Simulation summary

According to LAK on r²SCAN geometries, an O atom (bonded to 2 Ga and 1 Zn; 3.07 Å from the defect) (the lower in coupling of 2 such) at an O vacancy holding one H (charge +1; as H on metal; the missing O was bonded to 2 Ga and 1 Zn; nearest metals Ga at 1.7 Å, Zn at 2.1 Å, Ga at 2.4 Å, Zn at 3.5 Å and Zn at 3.6 Å) in amorphous In-Ga-Zn oxide (In:Ga:Zn = 1:1:2) (remark: such values missed their lab check; a learned potential made the glass) has a C_Q(¹⁷O) of 4.70 MHz.
According to r²SCAN with semicore states, an O atom (bonded to 2 Ga and 1 Zn at 1.84 to 2.08 Å) in amorphous Ga-Zn oxide (Ga:Zn = 5:1) (defect-free, quenched sample 5) (remark: such values missed their lab check; a learned potential made the glass) has a C_Q(¹⁷O) of 5.54 MHz.